Computed values

HSE03+SOC run on LaTaPO (P4/nmm) finished: calculated band gap = 0.00 eV